compound & case & functional & remark & result \\
\hline
hydroxylated α-Al2O3(0001) with a bridging OH density of 15.3 nm⁻² & band of the Ru-C stretch of C bonded to three C and Ru (mixed with the antisymmetric Ru-C stretch of CH bonded to two C and Ru; one mode per cell) at the reacting site after the step O-H* + Ru(EtCp)2 → O-Ru(EtCp)* + EtCpH, in-plane cell area of 1.4 nm² & PBEsol & the product may have lower forms & ⟨d⟩ of the stretching bonds 2.101 Å \\
clean Ru(0001) & band of the symmetric Ru-F stretch of F bonded to three Ru (3 modes per cell) at the reacting site after the step WF4* → WF3* + F* (earlier: WF6 dissociates at its bond to F, then the fragment gives F to the face), in-plane cell area of 1.0 nm² & r2SCAN+rVV10 & the product may have lower forms & ⟨d⟩ of the stretching bonds 2.239 Å; bond-projected interatomic force constant in Cartesian coordinates 2.4 eV/Å² \\
α-cristobalite SiO2(101) with 4.9 single silanols per nm² & band of the O-H stretch of hydrogen-bonded OH bonded to Si (the higher in wavenumber of 2 such; one mode per cell) at the reacting site after the step Ru(chd)(CO)3 → Ru(chd)(CO)2* + CO (chd = 1,3-cyclohexadiene), 1.6 nm² cell & rev-vdW-DF2 & the product may have lower forms & ⟨d⟩ of the stretching bonds 0.976 Å \\
clean Mo(110) & band of the C-C stretch of C bonded to three C and Mo (mixed with the bend of CH bonded to two C and three Mo; one mode per cell) at the reacting site after the step Pt(MeCp)Me3 → Pt(MeCp)Me2* + Me*, in-plane cell area of 1.1 nm² & r2SCAN+rVV10 & other bonds also changed, which the equation doesn't show; the product may have lower forms & ⟨d⟩ of the stretching bonds 1.497 Å; bond-projected interatomic force constant in Cartesian coordinates 15.0 eV/Å²; weight of the assigned motion in the band 29 % \\
bare hexagonal La2O3(0001) & band of the C-H stretch of CH3 bonded to N (the 2nd highest in wavenumber of 3 such; one mode per cell) at the reacting site after the step SiMe3(NMe2) → SiMe3* + NMe2*, 1.2 nm² cell & PBEsol & the product may have lower forms & ⟨d⟩ of the stretching bonds 1.117 Å \\
Si(100)-2×1 saturated with one NH2 and one H per dimer (NH2 groups aligned on one side of the row) & band of the Hf-N stretch of NH bonded to Hf and Si (one mode per cell) at the reacting site after the step N-H* + HfCl4 → N-HfCl3* + HCl, in-plane cell area of 1.2 nm² & rev-vdW-DF2 & the product may have lower forms & ⟨d⟩ of the stretching bonds 2.008 Å \\
clean Ir(111) & band of the C-H stretch of CH3 bonded to O (the 3rd highest in wavenumber of 3 such; one mode per cell) at the reacting site before the step OMe* + H* → MeOH (earlier: MeOH dissociates at a bond to H), in-plane cell area of 1.0 nm² & PBEsol & - & ⟨d⟩ of the stretching bonds 1.146 Å \\
a-InGaZnO4 with 6.9 surface OH sites per nm² & band of the Zr-Cl stretch of Cl bonded to Zr (one mode per cell) at the reacting site after the step O-ZrCl3* + H2O → O-ZrCl2(OH)* + HCl (earlier: ZrCl4 binds at O-H and loses Cl as HCl), in-plane cell area of 1.2 nm² & r2SCAN+rVV10 & one small patch, and a learned potential made the glass; other bonds also changed, which the equation doesn't show; the product may have lower forms & ⟨d⟩ of the stretching bonds 2.363 Å; bond-projected interatomic force constant in Cartesian coordinates 13.4 eV/Å² \\